Computed values

We ran r²SCAN molecular dynamics on the Al knock-on in AlF3 (aluminum fluoride) (α-AlF3 structure, struck atom bonded to 6 F, 176-atom cell, T = 0 K, recoil about 3° off [11-20] and 38° off the nearest bond vector, passing 0.2 Å from the Al atom 4.8 Å ahead) and found that its farthest excursion of the struck atom (after a recoil of 11.9 eV) is 1.58 Å, its farthest excursion of the struck atom (after a recoil of 14.3 eV) is 1.81 Å, its farthest excursion of the struck atom (after a recoil of 17.2 eV) is 1.97 Å, its farthest excursion of the struck atom (after a recoil of 20.6 eV) is 2.31 Å, its farthest excursion of the struck atom (after a recoil of 24.8 eV) is 2.46 Å and its farthest excursion of the struck atom (after a recoil of 29.7 eV) is 2.45 Å.
When an O vacancy near the interface of SiO2 on Si-strained Si0.75Ge0.25(110) (2.4 Å from interface 1 in a-SiO2, coordinated by 2 Si) is calculated with DFT-HSE06 (remark: one site in one model), the net spin moment (charge state +2) is 0.00 μB and the shortest distance across the vacancy, Si-Si (charge state +2) is 5.04 Å.